1. a Σ13(510) grain boundary in Cu with S in hole 1 and its roomy atom taken out and its tight atom taken out: LDA (SIESTA, unrelaxed, minimal basis) specific resistance 0.7335 fΩ m²
2. Ru (101̄5) GB with O_i (site 3) + C_Ru (loose site) + S_Ru (tight site): LDA (CP2K, on a learned potential's structure) specific resistance 0.8887 fΩ m²
3. Mo Σ5(310) GB with interstitial O (site 1), interstitial C (site 3) and substitutional C (compressed site): LDA (SIESTA, unrelaxed, minimal basis) specific resistance 0.9091 fΩ m²
4. Cu Σ3(112) grain boundary: LDA (SIESTA, on a learned potential's structure, single-ζ) specific resistance 0.1017 fΩ m²
5. Σ5(210) boundary in Rh with F segregated interstitially at both position 1 and position 2: r2SCAN (CP2K, on a learned potential's structure) specific resistance 1.159 fΩ m²
6. Cu Σ9(221) GB with interstitial O (site 1) and substitutional S (small-volume site): r2SCAN (CP2K, on a learned potential's structure) specific resistance 1.384 fΩ m²
7. Σ = 19 (116) CSL boundary in Mo with the second atomic arrangement: LDA (CP2K, on a learned potential's structure) specific resistance 0.9112 fΩ m²
8. Σ13(510) Cu grain boundary with C at interstitial site 2: LDA (SIESTA, unrelaxed, minimal basis) specific resistance 0.4126 fΩ m²
9. Si-decorated Σ3(111) GB in Cu (interstitial position 1): r2SCAN (CP2K, on a learned potential's structure) specific resistance 0.2718 fΩ m²
10. Σ = 7 (123) molybdenum grain boundary with one sulfur solute atom on its most spacious substitutional site: LDA (SIESTA, on a learned potential's structure, single-ζ) specific resistance 0.9132 fΩ m²
11. Ru (202̄1) GB with S segregated to interstitial site 1 and O to interstitial site 2: LDA (SIESTA, on a learned potential's structure, single-ζ) specific resistance 0.8285 fΩ m²
12. H-doped W Σ3(112) grain boundary (interstitial sites 1 and 3 both occupied): r2SCAN (CP2K, on a learned potential's structure) specific resistance 1.102 fΩ m²
13. a Σ11(113) grain boundary in Ir with H in hole 1: LDA (SIESTA, unrelaxed, minimal basis) specific resistance 0.1906 fΩ m²
14. C-decorated Σ3(111) GB in Mo (interstitial position 1): LDA (CP2K, unrelaxed, basis: double-ζ polarised) specific resistance 1.089 fΩ m²
15. a (10-11) grain boundary in Ru with S for its roomy atom: r2SCAN (CP2K, on a learned potential's structure) specific resistance 0.6311 fΩ m²
16. Ru (112̄4) GB with a vacancy at the compressed site: LDA (SIESTA, on a learned potential's structure, single-ζ) specific resistance 0.7204 fΩ m²
17. Ru grain boundary on (101̄1) with interstitial hole 2 occupied by O: LDA (SIESTA, unrelaxed, minimal basis) specific resistance 0.455 fΩ m²
18. Ru grain boundary on (101̄1) with its tightly packed Ru atom replaced by C: r2SCAN (our DFT code, on a learned potential's structure) specific resistance 0.6633 fΩ m²
19. Σ19(331) GB in Co: LDA (SIESTA, unrelaxed, basis: double-ζ polarised) specific resistance 0.4596 fΩ m²
20. second structural variant of the Σ3(111) Cu boundary with one O atom in interstitial position 1 per 12-fold supercell: LDA (CP2K, unrelaxed, minimal basis) specific resistance 0.2296 fΩ m²
21. Σ5(210) rhodium grain boundary with co-segregated interstitial sulfur (site 1) and interstitial fluorine (site 2): r2SCAN (CP2K, on a learned potential's structure) specific resistance 0.8636 fΩ m²
22. a Σ11(113) grain boundary in Rh with H in hole 1 and H in hole 2: LDA (CP2K, unrelaxed, minimal basis) specific resistance 0.2043 fΩ m²
23. Σ13(320) boundary of Mo with C and S co-segregated to the spacious and compact substitutional sites, respectively: r2SCAN (our DFT code, on a learned potential's structure) specific resistance 1.091 fΩ m²
24. Ir Σ3(111) grain boundary with Cl substituted at the loose site (2× supercell): LDA (CP2K, on a learned potential's structure) specific resistance 0.6944 fΩ m²
25. C-decorated Σ3(111) GB in W (interstitial position 1): r2SCAN (CP2K, on a learned potential's structure, mesh ang: 28, transmission mesh ang: 130) specific resistance 1.889 fΩ m²
26. S–O co-doped Σ13(510) boundary of molybdenum in a cell 2 times the base size (S in interstice 1, O in interstice 2): r2SCAN (our DFT code, on a learned potential's structure) specific resistance 0.8764 fΩ m²
27. Σ17(530) CSL boundary of Ir: LDA (CP2K, on a learned potential's structure) specific resistance 0.5592 fΩ m²
28. Ru (101̄3) grain boundary with O at interstitial sites 1 and 3 and C at interstitial site 2: r2SCAN (our DFT code, on a learned potential's structure) specific resistance 0.9995 fΩ m²
29. (101̄3) grain boundary in ruthenium with carbon filling interstice 1 and sulfur replacing the host atom at the open site: r2SCAN (our DFT code, on a learned potential's structure) specific resistance 0.6753 fΩ m²
30. W Σ5(310) GB with B inserted into cavity 1: LDA (SIESTA, unrelaxed, basis: double-ζ polarised) specific resistance 1.420 fΩ m²
31. a Σ9(114) grain boundary in Mo with O in hole 2: LDA (CP2K, unrelaxed, minimal basis) specific resistance 0.567 fΩ m²
32. a Σ5(210) grain boundary in Co with B in hole 1 and H in hole 2 and B in hole 3: LDA (SIESTA, relaxed, single-ζ) specific resistance 1.134 fΩ m²